First-principles data

Formula; Space group; System; Method; Density of states N(E) averaged over approximately EF ± 0.4 eV [states/eV per atom]
Sr₂IrNi; R3m; neutral Sr self-interstitial (Srᵢ), calculated in a cell of 28 atoms; BEEF-vdW; 1.075